Computed values

formula & case & method & remark & harmonic normal-mode frequency [cm^-1] & Morse-corrected vibrational frequency [cm^-1] & harmonic wavenumber after deuteration (H → D) [cm^-1] \\
\hline
otherwise H-covered 4H-SiC(000-1) with bilayer steps & band of the Si-H stretch of SiH3 bonded to Si (the higher in wavenumber of 2 such; one mode per cell) at the reacting site after the step SiH4(g) → SiH3* + H* (at an atom of a step's edge and the lower terrace's nearest (bare Si and bare C); with very narrow terraces), 2.6 nm² cell & r2SCAN+rVV10 & the product may have lower forms & 2196 & 2119 & 1577 \\